{"formula": "Si0.875Sn0.125/Si0.5625Ge0.4375 heterojunction (substrate: Si(110))", "xc": "HSE06 + SOC", "conduction band step from Si0.875Sn0.125 to Si0.5625Ge0.4375 [eV]": 0.322, "valence band step from Si0.5625Ge0.4375 to Si0.875Sn0.125 [eV]": 0.0603, "theoretical bandgap of Si0.875Sn0.125 [eV]": 0.370, "theoretical bandgap of Si0.5625Ge0.4375 [eV]": 0.752}